At the HISS level, H interstitial close to the Ge(001)/HfO2 interface (0.2 Å into the amorphous HfO2 from interface 1, the upper (001) face of Ge against HfO2, bonded to 1 O at charge +1, bonded to 1 O at charge -1, Fermi level at the VBM of Ge, against H2 molecules) (remark: one site in one model; includes a wider rearrangement of the stack; not converged with the cell's size; not checked against measurements) shows a defect formation energy in charge state +1 of -1.46 eV.